Calculated properties

A nearest-neighbor Vac_{Si}–F_{O} pair in α-quartz SiO2 in P3221 (charge -3, C1 symmetry, atom: the defect's F, with 1 Si as neighbours) was studied in DFT (r2SCAN) (remark: further local modes may be missing), where its Einstein frequency along the stiffest axis (all other atoms fixed) equals 743 1/cm, its middle principal Einstein frequency of the atom with the rest of the lattice held fixed equals 240 1/cm and its Einstein wavenumber along the softest principal axis (all other atoms fixed) equals 215 1/cm.